Ag2ClBr in Imma (+1.2% biaxial strain in the (001) plane) was studied in PET-MAD-S 1.6 (machine-learned potential), where its ΔE vs. the undeformed cell equals 0.589 meV/atom and its mean in-plane normal stress in the tension-positive convention equals 0.369 GPa.
Within PET-OMAD-S (machine-learned potential), ordered Ga$_{0.25}$Al$_{0.75}$As$_{0.25}$Sb$_{0.75}$ in Cm, monoclinic (+2% isotropic strain within the (100) plane) is found to have a ΔE vs. the undeformed cell of 7.631 meV/atom and a mean in-plane normal stress in the tension-positive convention of 2.176 GPa.
Cu5Zn in P-3m1 (+2.4% biaxial strain in the (11-20) plane, other dimensions held) was studied in MACE-MPA-0 (machine-learned potential), where its ΔE vs. the undeformed cell equals 11.72 meV/atom and its mean in-plane normal stress in the tension-positive convention equals 5.948 GPa.
ordered In$_{0.75}$Al$_{0.125}$Ga$_{0.125}$S in Amm2, orthorhombic (-1.2% isotropic strain within the (010) plane) was studied in MACE-MPA-0 (machine-learned potential), where its ΔE vs. the undeformed cell equals 1.275 meV/atom and its mean in-plane normal stress in the tension-positive convention equals -0.630 GPa.